| Formula | Symmetry | System | Functional | Remark | Result |
|---|---|---|---|---|---|
| MgZnNI | R3m | - | GGA-PBE | - | formation energy -0.3 eV/atom |
| W6ZnSiSe6 | P-6 | +1.5% uniaxial strain along [0001] | GGA-PBE | - | computed band gap 0.0 eV |
| Zn2V3O8 | P31c | - | PBE+U | - | lattice constant a 5.925 Å; lattice constant c 9.538 Å |
| MgPb2TeO6 | Fm-3m | +1% biaxial strain in the (001) plane | GGA-PBE | - | lowest optical phonon at the zone centre (negative if imaginary) -118.0 cm⁻¹ |
| SnWO5 | Pm | - | LAK | doubtful: it includes the strain energy of another functional's geometry | formation energy -2.1 eV/atom |
| WSnS4 | Cmmm | - | PET-OMat-S (machine-learned potential) | doubtful: it relaxed to a cell whose proportions differ from the given one's by over 8% | lowest optical phonon at the zone centre (negative if imaginary) -69.44 cm⁻¹ |
| IrPt2NiSi4 | Pm | -0.75% biaxial strain in the (100) plane | GGA-PBE | - | density of states within about 0.2 eV of the Fermi level 0.253 states/eV per atom; energy relative to the unstrained cell 1.819 meV/atom; mean in-plane stress, positive in tension -2.389 GPa |
| Pt2In3 | P-3m1 | - | GGA-PBE | - | lowest optical phonon at the zone centre (negative if imaginary) 62.26 cm⁻¹ |